DFT results

formula  symmetry  functional  remark  conduction-band effective mass [m_0]
La2NiTiO6  P21/c  WC  doubtful  1.09
Sb7PS12  Pm  rev-vdW-DF2  -  0.46